Q: What does ωB97M-V/SMD//B3LYP-D4 with 12 explicit outer waters give for aqueous [In(C6H5O)(H2O)5]²⁺ (octahedral, singlet, ligand bound by 1 phenolic O; ligand, in any protonation state: phenolate)?
A: The Σq_IAO(outer H2O) is 0.69 e.

Task: estimate the DFT-r2SCAN result for wurtzite GaN with Sr on 12.5% of the cation sites and Hf on 12.5% of the cation sites (stress-free, one quasi-random Ga36Sr6Hf6N48 cell) (remark: the same calculation in r2SCAN+rVV10 missed its lab check).
Answer: electronic dielectric constant in the basal plane 5.88 and ε_zz^∞ (z ∥ c) 6.00

Task: estimate the HSE06 on r2SCAN geometries result for a Ga atom (bonded to 4 O; 3.97 Å from the defect) at an O vacancy (charge +2; the missing O was bonded to 4 Ga; nearest metals Ga at 2.1 Å, Ga at 2.1 Å, Ga at 2.1 Å, Ga at 2.2 Å and Ga at 3.3 Å) in amorphous oxide of In and Ga in the atomic ratio 1:2 (remark: such values missed their lab check; a learned potential made the glass).
Answer: ⁷¹Ga quadrupole coupling constant (C_Q) -12.5 MHz

Q: What does ωB97M-V/SMD//B3LYP-D4 with no outer waters give for the aqueous conversion of [BOF(OH)2]²⁻ (tetrahedral, singlet) to [BO2F]²⁻ (trigonal planar, singlet) (balanced by liquid water) (remark: not checked against measurements)?
A: The standard Gibbs energy change at 25 °C is 1.6 kJ mol⁻¹.

Task: estimate the DFT-r2SCAN result for interstitial Ga in borosilicate glass at 4 B : 15 Si (charge 0, mean over cells' lowest sites) (remark: this method missed its lab check; the glass is a bond-switching model).
Answer: distance between Ga and the closest atom 2.45 Å

Q: What does DFT-r2SCAN give for an Na atom inserted into amorphous Ga2O3 (charge +1, mean over cells' lowest sites) (remark: a learned potential made the glass)?
A: The atoms-in-molecules (AIM) charge on Na is 0.89 e and the total spin moment M_tot is 0 μ_B.

Q: What does DFT-PBEsol give for migration of the cobalt interstitial in 2H-AlN (path: the lowest for long-range travel within one plane, charge +1) (remark: not checked against measurements)?
A: The E_mig is 1.45 eV and the pressure derivative of the migration barrier, dE_m/dP is 6.7 Å3.

Q: What does harmonic transition-state theory on RPBE//rev-vdW-DF2 give for N2H4(ads) → NH2NH(ads) + H(ads) on Ir(111) at a NH precoverage of 7.8 nm⁻² (1.03 nm² cell) (remark: the layer rearranges into a higher form than its reference, and a lower one may exist; the reactant is unbound in this method, so this means little)?
A: The log10 k_fwd (s⁻¹) at 200 °C is 4.9, the log10 k_fwd (s⁻¹) at 300 °C is 6.3 and the log10 k_fwd (s⁻¹) at 400 °C is 7.3.

Q: What does DFT-HSE06 give for copper on the silicon site (CuSi) in 4H-SiC (4H polytype, charge -2, spin 1/2, on the hexagonal site of Si, about Cs symmetry, nucleus: Si with 4 C at 1.81 to 1.91 Å, 3.08 Å from the atom with the most spin, mean of 2 alike)?
A: The integrated spin magnetization in the atom's Voronoi volume is 0.004 electrons, the N_s↑ − N_s↓ in the atom's PAW sphere is 0.001 electrons and the spin-up minus spin-down p occupation in the atom's PAW sphere is 0.002 electrons.

Task: estimate the scalar-relativistic r2SCAN result for a two-atom system of uncharged Na and Co in free space (lowest electronic state found, spin-unrestricted).
Answer: net number of unpaired spins at a separation of 1.1 Å 0.00, net number of unpaired spins at a separation of 1.2 Å 0.00, net number of unpaired spins at a separation of 1.3 Å 2, net number of unpaired spins at a separation of 1.4 Å 2, net number of unpaired spins at a separation of 1.5 Å 2 and net number of unpaired spins at a separation of 1.6 Å 2

Task: estimate the HSE06 ΔSCF on r2SCAN geometries result for an O atom (neighbours Ga at 1.78 Å (which has 4 O), Ga at 1.78 Å (4 O); 3.63 Å from the defect) at an O vacancy (charge 0; the missing O was bonded to 3 Ga; nearest metals Ga at 1.3 Å, Ga at 1.7 Å, Ga at 2.4 Å, Ga at 3.3 Å and Ga at 3.7 Å) in am-Ga2O3 (remark: not checked against measurements; a learned potential made the glass).
Answer: O 1s core-level binding energy shift relative to the O average in the defect-free film -0.94 eV

Task: estimate the DFT-HSE06 result for the oxygen–oxygen complex (O_{N}–O_{i}) in beta-Si3N4 (charge 0, spin 1/2, on the N site with 3 Si at a mean 1.73 Å, about Cs symmetry, nucleus: O with 1 Si at 1.64 Å, part of the defect and with the most spin).
Answer: ¹⁷O A-tensor eigenvalue of smallest magnitude 56.6 MHz, ¹⁷O A-tensor eigenvalue of intermediate magnitude 58.6 MHz, ¹⁷O A-tensor eigenvalue of largest magnitude -259 MHz and core correction A_1c to the ¹⁷O Fermi-contact hyperfine coupling 90.0 MHz

Q: What does RPBE on rescaled r2SCAN geometries give for a substrate-free layer, 3.13 nm thick, parallel to the (100) plane of cubic RhAl (Pm-3m, #221) (21 atomic layers, both faces Al-terminated)?
A: The highest atom-resolved magnetic moment is 0.21 μ_B, the lowest site magnetic moment (largest moment taken as positive) is -0.21 μ_B and the summed site magnetic moments Σm_i per 21-atom cell is 0.00 μ_B.

Q: What does HSE06 on r2SCAN geometries give for an O atom (neighbours Ga at 1.84 Å (which has 3 O), Zn at 2.15 Å (4 O), In at 2.40 Å (6 O), In at 2.44 Å (6 O); 2.35 Å from the defect) at an O vacancy (charge +1; the missing O was bonded to 1 In and 3 Ga; nearest metals Ga at 1.6 Å, Ga at 1.8 Å, Ga at 2.3 Å, In at 2.4 Å and Ga at 3.2 Å) in amorphous In-Ga-Zn oxide (In:Ga:Zn = 1:3:2) (remark: a learned potential made the glass; this form is never the stable one in HSE06)?
A: The N_s↑ − N_s↓ in the atom's PAW sphere is 0.006 electrons and the on-site p spin magnetisation within the PAW radius is 0.078 electrons.

Task: estimate the r2SCAN on r2SCAN+rVV10 geometries result for a slab model of the antipolar orthorhombic Pbca Hf0.5Zr0.5O2 (001) surface (free-standing, 4 cation layers) (indexed on a 10.0 × 5.2 × 5.1 Å cell, Hf and Zr in alternate planes, bare) (remark: not checked against measurements).
Answer: surface energy σ (mean of both faces) 1.86 J/m², energy above the bulk monoclinic (P21/c) polymorph 803.0 meV per cation, bulk energy difference ΔE, parent phase minus monoclinic (P21/c) phase 41.3 meV per cation and magnitude of the vacuum potential step across the slab 0.00 eV

Task: estimate the r2SCAN ΔSCF result for an O atom (neighbours Ga at 1.83 Å (which has 4 O), Ga at 1.83 Å (4 O), Ga at 2.08 Å (5 O)) in amorphous oxide of Ga and Zn in the atomic ratio 1:2 (defect-free, quenched sample 1) (remark: not checked against measurements; a learned potential made the glass).
Answer: O 1s core-level binding energy shift relative to the O average in the defect-free film 0.23 eV

Task: estimate the r2SCAN ΔSCF on r2SCAN+rVV10 geometries result for a C atom (bonded to 2 H, C and S) of intact adsorbed EtSH on amorphous Al2O3 with 7.2 OH per nm² (coverage 0.90 per nm²) (remark: its lab check passed, but had no case like this; one small patch, and a learned potential made the glass; the surface is metastable, as it has a lower form).
Answer: E_B(C 1s) (adsorbate-free surface E_vac = 0, calibrated to one experimental line) 291.27 eV

Q: What does transition-state theory on optB88-vdW//r2SCAN+rVV10 give for the reaction AsH3 → AsH2* + H* (with the H going to the surface's O) on a-HfO2 (6.7 OH/nm²) (1.19 nm² cell, gas at 10 Pa) (remark: r2SCAN+rVV10 missed its lab check on sticking probabilities; one patch of a glass that a learned potential made; other bonds change too)?
A: The Arrhenius E_a of the reaction from the adsorbed state at 250 °C is 0.82 eV, the log10 of the forward rate constant from the adsorbed state (s⁻¹) at 250 °C is 3.9, the log10 k_r (reverse reaction, k_r in s⁻¹) at 250 °C is 13.0 and the log10 of the forward rate per site in s⁻¹ at 250 °C, ignoring the reverse reaction is -2.3.

Task: estimate the r2SCAN-D4//PBE0-D3(BJ) result for the gas-phase reaction W(NtBu)2(OiPr)2 → W(NtBu)2(OiPr) + OiPr (remark: not checked against measurements).
Answer: enthalpy of bond dissociation at 298 K 420.5 kJ mol⁻¹

Q: What does B3LYP-D4/C-PCM with 12 explicit outer waters give for [Zr(C2H4NO2)(OH)4]⁻(aq) (octahedral, singlet, ligand bound by 1 amine N and 1 carboxyl O; ligand, in any protonation state: glycinate)?
A: The d_av(Zr–O_carboxyl) is 2.249 Å, the average distance from zirconium to the coordinated amino nitrogen is 2.396 Å, the average Zr–OH bond length is 2.066 Å, the n_HB donated to outer-shell waters is 6 and the number of hydrogen bonds accepted from outer-sphere water molecules is 8.

Task: estimate the HSE06 + Boltzmann transport with a constant mean free path result for rhombohedral Ca2N (R-3m, #166) (r2SCAN structure) (remark: the same calculation in r2SCAN missed its lab check; without dispersion, so weakly bound layers or chains may lie too far apart; so anisotropic that a polycrystal's value can lie far from the mean).
Answer: apparent Hall density at T = 295 K based on the magnitude of the average R_H 2.05 ×10²² cm⁻³ and μ_H/λ at 295 K (mean free path λ in nm) 0.932 cm2/V·s

Task: estimate the ωB97M-V/SMD//B3LYP-D4 result for the second intermediate in the aqueous cleavage of the Si-N bond of SiF3-N(SiH3)2 (a cluster model of silicon nitride) by two HF (3 further explicit waters, etchant at 1 mol/L, its parts already together, associative path; at this point: adduct).
Answer: Wiberg index of the scissile Si–N bond to the leaving group 0.46, central Si atomic charge (IAO) 2.05 e and IAO charge q(N) of the leaving atom -1.11 e

Task: estimate the DFT-r2SCAN result for an O₂Si-back-bonded Si dangling bond near the SiO2/Si(110) interface (1.4 Å into the amorphous SiO2 from interface 1, total charge 0, reaction: Si-H + H2O → Si-OH + H2) (remark: one path at one site in one model; the products have a lower arrangement; only H's modes are counted; not checked against measurements).
Answer: ZPE correction to E_a,fwd with ordinary hydrogen (protium) -0.165 eV, ZPE correction to E_a,fwd with D in place of H -0.117 eV, zero-point contribution to the barrier of the back reaction with hydrogen -0.013 eV, ΔZPE‡_rev (D) -0.009 eV, zero-point energy correction to the reaction energy, with hydrogen -0.152 eV and zero-point vibrational energy (ZPVE) correction to the energy of reaction, deuterium case -0.108 eV

Q: What does rev-vdW-DF2 give for C2H5 adsorbed on the (110) facet of Al3Ta with Al as the terminating layer (remark: this method missed its lab check)?
A: The formation energy referenced to gas-phase CH4 and H2 is 1.00 eV.